Simulation summary

- alpha-quartz SiO<sub>2</sub>, Zr dopant on a Si site next to Li in an interstitial position (Zr<sub>Si</sub>–Li<sub>i</sub>), charge +1, atom: Li with 4 O at 1.97 to 1.99 Å and 1 Si at 2.59 Å, part of the defect: r2SCAN meta-GGA Bader charge of Li (ground state) 0.87 e
- an extra Li atom in hydrogenated amorphous silicon nitride (SiN:H) with 20% H, charge +1, mean over cells: r2SCAN meta-GGA (remark: the glass is a bond-switching model) Bader charge of Li (at the transition state of migration) 0.89 e, net spin moment (at the transition state of migration) 0 μB, distance from Li to its nearest atom (at the transition state of migration) 1.94 Å, strain energy of the glass (at the transition state of migration) 0.66 eV
- ZrN [Fm-3m], Li diffusion by exchange with a vacancy, on Zr's site, paired with a vacancy of Zr: r2SCAN meta-GGA Bader charge of Li (at the transition state) 0.87 e, magnetic moment of Li (at the transition state) 0.0 μB, relaxation volume (at the transition state) -0.8 Å³, shortest Li-N distance (at the transition state) 2.01 Å
- isolated Li atom on free-standing monolayer h-BN with a 55-77 Stone-Wales defect, where it lands from above: r2SCAN+rVV10 (remark: the atom heals the defect) Bader charge of Li 0.18 e, Hirshfeld moment of Li 0.75 μB, net spin moment 1 μB, shortest Li-N distance 2.43 Å